Computed values

Within DFT-LDA, tetragonal intermetallic MgPt2Ni (#123) (FM ordering) is found to have a density of states within about 0.4 eV of the Fermi level of 0.976 states/eV per atom and a largest spin moment on one atom of 0.000 μB.
Within r2SCAN+D3(BJ), monoclinic Al3B3N5As (#8) is found to have a density of states within about 0.4 eV of the Fermi level of 0.086 states/eV per atom.
tetragonal Tl2NbO3F (#107) (-1.5% strain along [100], no Poisson relaxation) was studied in r2SCAN meta-GGA (remark: doubtful), where its mean electron mass equals 0.48 m_e.
Na2Nb2Se3S (P3m1) was studied in MACE-MPA-0 (machine-learned potential) (remark: without LO-TO splitting), where its top optical phonon equals 332 cm-1.